Computed values

trigonal K2 Pt1 S1 [P-3m1] by DFT-r2SCAN => magnetic moment 0.00 μB/atom
orthorhombic Cl1 Cs5 Te2 [Cmcm] by DFT-PBE => magnetic moment 0.00 μB/atom